Computed values

Formula & Symmetry & Case & Theory & Result \\
\hline
ZnInMoO4 & Imma & at 300 K & r²SCAN+U & lattice thermal conductivity (a) 23 W/(m K); lattice thermal conductivity (b) 20 W/(m K); lattice thermal conductivity (c) 22 W/(m K) \\
potassium orthotungstate (K2WO4) & C2/m, No. 12 & conduction electrons & HSE06 with spin–orbit coupling & Seebeck coefficient at 300 K (doping 1e+18 per cm³) -425 μV/K; Seebeck coefficient at 300 K (doping 1e+19 per cm³) -233 μV/K; Seebeck coefficient at 300 K (doping 1e+20 per cm³) -85 μV/K; Seebeck coefficient at 300 K (doping 1e+21 per cm³) -19 μV/K \\
Ba2P7I & P2_1/m, No. 11 & - & r²SCAN+rVV10 & rms displacement at 298 K (I, a) 0.115 Å; rms displacement at 298 K (I, b) 0.127 Å; rms displacement at 298 K (I, c) 0.114 Å \\
NiPd3Si4 & P2_1/m, No. 11 & at T = 600 K & DFT (r2SCAN) & median free path (heat carriers) 18 nm; median speed (heat carriers) 2.9 km/s; median lifetime (heat carriers) 5.5 ps \\